Calculated properties

1. MgCd₂Te₃ (11-20) (space group P3m1), 4.7 Å film: PBE γ_surf 0.20 J m-2
2. ordered InP₀.₅As₀.₅ (11-20) (space group R3m), 4.3 Å film: PET-OMAD-S (machine-learned potential) γ_surf 0.52 J m-2
3. MgIn (space group P4/mmm), (110) surface, 18.3 Å film: PET-MAD-S 1.6 (machine-learned potential) γ_surf 0.62 J m-2
4. CoNiGeSi3 (space group R3m), (11-20) surface, 3.9 Å film: PET-OMat-S (machine-learned potential) γ_surf 1.28 J m-2